Calculated properties

Calculations on ordered Nb3In0.75Ga0.25 (Pmmm) with r²SCAN yield a hyperbolic spectral bandwidth Δ(ħω) of 0.00 eV and an average interband ε₂ between 800 and 2500 nm of 46.
Calculations on FeNiAs (P4/nmm) with r²SCAN yield a real part of the dielectric function at 633 nm of 0.65 and an imaginary part of the dielectric function at 633 nm of 21.
Calculations on Si3H (R-3m) with r²SCAN+rVV10 yield a conduction-band effective mass of 0.32 m0.
Calculations on Fe6GaGe (P4/mmm) with r²SCAN yield an interband part of Im ε(ω) at a photon energy of 3 eV of 13 and an interband part of Im ε(ω) at a photon energy of 5 eV of 8.0.
Calculations on MnNi5As (P4/mmm) with r²SCAN (remark: metallic, and in good metals electrons carry most of the heat) yield a ratio of bulk modulus to shear modulus of 2.31, a longitudinal sound velocity of 5.70 km s⁻¹, a transverse elastic wave velocity vt of 2.98 km s⁻¹, a Debye-averaged speed of sound of 3.34 km s⁻¹, a Debye temperature (ΘD) of 434 K and a minimum phonon thermal conductivity of 1.2 W m⁻¹ K⁻¹.
With r²SCAN, we obtain for Sr2Ta2O7 (Cmc2_1) an electron effective mass mn* (density of states) of 1.1 m0, a CB effective density of states at 300 K of 2.7e+19 cm^-3, an energy difference between the first and second conduction bands of 0.22 eV, a hole effective mass mh* of 2.9 m0, a DOS effective mass m*_DOS (holes) of 6.0 m0 and a hole effective density of states (Nv) at 300 K of 3.7e+20 cm^-3.
Calculations on Ba2Cu15Zn2 (R-3m) with r²SCAN yield an unscreened plasma frequency of 3.89 eV, an rms electron group velocity at EF of 5.08 ×10⁵ m/s, a product of resistivity and mean free path of 17.9 ×10⁻¹⁶ Ω m², a lowest plasma frequency ωp of 3.51 eV, a largest principal value of ωp of 4.57 eV and a resistivity–mean free path product along the best axis of 13.4 ×10⁻¹⁶ Ω m².
Calculations on CrSnSbO6 (P-31c) with r²SCAN+U yield an unsigned quadrupole coupling constant (QCC) of O of 6.79 MHz and a highest O NQR frequency of 1.89 MHz.
With r²SCAN shifted to the HSE06 gap, we obtain for Mg2ZnP2 (P3m1) a zero-frequency electronic refractive index of 3.02, an optical permittivity ε_opt of 9.10, an index of refraction n for 589 nm light of 3.39, a static electronic birefringence of 0.088, a birefringence at 589 nm of 0.139 and a direct absorption edge (α = 1 μm⁻¹) of 2.35 eV.
With r²SCAN, we obtain for YZn5Ga2 (Immm) a shortest Zn–Ga distance of 2.47 Å and a shortest Y–Ga distance of 3.05 Å.
Calculations on YbBiBr6 (R3) with r²SCAN+rVV10 yield a splitting between the top valence band and the next same-spin band of 0.00 eV.
Calculations on As2TeSe2 (C2/m) with r²SCAN+rVV10 yield a band-gap shift per unit pressure of -118 meV/GPa, a calculated hydrostatic deformation potential of the gap (dE_g/dlnV) of 2.68 eV, a calculated aV (lowest direct gap) of 1.95 eV and a bulk modulus (K) of 22.8 GPa.